According to DFT-r2SCAN, orthorhombic Cu1 K1 Se2 Te1 Zr1 [Pnma] has a density of 4.95 g/cm³, an energy above competing phases of -15 meV/atom and a cohesive energy of 4.18 eV/atom.
According to r2SCAN+rVV10, hexagonal B4 Tb1 Y1 [P6/mmm] has a density of 6.62 g/cm³, an energy above competing phases of 1 meV/atom and a states at Fermi level of 0.29 per eV per atom.
At the DFT-r2SCAN level, HfTi4Ni15 [P63/mmc] shows a density of 8.92 g/cm³, an energy above competing phases of 10 meV/atom, a cohesive energy of 5.21 eV/atom and a states at Fermi level of 0.24 per eV per atom.
When Ca2 Hf7 O16 (R-3) is measured, the density is 8.346 g/cm³ (powder). According to DFT-r2SCAN, rhombohedral Ca2 Hf7 O16 [R$\bar{3}$] has a density of 8.64 g/cm³, an energy above competing phases of 3 meV/atom and a cohesive energy of 7.51 eV/atom.
At the DFT-r2SCAN level, W4B3 [C2/m] shows a density of 15.84 g/cm³, an energy above competing phases of 106 meV/atom, a cohesive energy of 7.43 eV/atom and a states at Fermi level of 0.45 per eV per atom.
At the r2SCAN+U level, triclinic F8 Fe7 In1 Mg4 O32 S8 [P$\bar{1}$] shows a density of 3.40 g/cm³ and an energy above competing phases of 85 meV/atom.
According to DFT-r2SCAN, Zr3SiB5 [Cmcm] has a density of 5.68 g/cm³, a cohesive energy of 6.75 eV/atom and a states at Fermi level of 0.188 per eV per atom.
According to DFT-r2SCAN, monoclinic Al5 O6 [P2$_{1}$/m] has a density of 3.23 g/cm³, a cohesive energy of 6.01 eV/atom and a states at Fermi level of 0.072 per eV per atom.
At the DFT-r2SCAN level, monoclinic La1 N1 O2 Si1 [C2/c] shows a density of 4.80 g/cm³, an energy above competing phases of -40 meV/atom and a cohesive energy of 6.69 eV/atom.
According to DFT-r2SCAN, orthorhombic Ge2 Lu1 Y1 [Amm2] has a density of 7.77 g/cm³, an energy above competing phases of 8 meV/atom, a cohesive energy of 4.97 eV/atom and a states at Fermi level of 0.42 per eV per atom.
According to r2SCAN+rVV10, tetragonal Bi1 Ge3 Th4 [I4/mmm] has a density of 9.52 g/cm³, an energy above competing phases of 46 meV/atom, a cohesive energy of 5.87 eV/atom and a states at Fermi level of 0.36 per eV per atom.
According to r2SCAN+rVV10, tetragonal Cd1 Mg2 Te3 [P4$_{2}$/mnm] has a density of 4.26 g/cm³, an energy above competing phases of 47 meV/atom and a cohesive energy of 2.89 eV/atom.
Measurements on KPO3 (phase not stated) find a density of 2.45 g/cm³ (293 K). According to BEEF-vdW, KPO3 [P213] has a density of 2.17 g/cm³ and an energy above competing phases of 24 meV/atom.
According to r2SCAN+rVV10, orthorhombic S1 Sc2 Se2 [Fddd] has a density of 4.07 g/cm³, an energy above competing phases of 4 meV/atom and a cohesive energy of 5.43 eV/atom.
According to DFT-r2SCAN, rhombohedral Pt8 Rh15 Sn5 [R$\bar{3}$m] has a density of 14.48 g/cm³, a cohesive energy of 5.35 eV/atom and a states at Fermi level of 0.853 per eV per atom.
At the DFT-r2SCAN level, monoclinic Be1 Cu8 Lu7 Pt16 [Cm] shows a density of 15.88 g/cm³, an energy above competing phases of 53 meV/atom, a cohesive energy of 5.72 eV/atom and a states at Fermi level of 0.18 per eV per atom.